DFT results

Within r²SCAN, TlCa<sub>3</sub>N (Pm-3m, #221) is found to have a density ρ of 4.75 g/cc, a decomposition energy ΔE<sub>d</sub> (compound minus competing phases) of 25 meV per atom, a cohesion energy of 3.40 eV atom⁻¹ and a total DOS at the Fermi energy of 0.57 per eV per atom.
Within r²SCAN+U+rVV10, MnBaO<sub>2</sub> (Pna2<sub>1</sub>, #33) is found to have a density ρ of 5.22 g/cc.
BiPb<sub>2</sub>Eu<sub>3</sub>Li<sub>3</sub> (P-6m2, #187) was studied in r²SCAN (remark: the magnetic order is undecided), where its magnetic moment per atom equals 2.3 Bohr magnetons per atom.
Within r²SCAN+U, ferric oxide (Fe<sub>2</sub>O<sub>3</sub>) (C2, #5) is found to have a density ρ of 4.82 g/cc. Measurements on Fe2O3 (α, R-3c) find a density of 5.24 g/cm³ (mineral).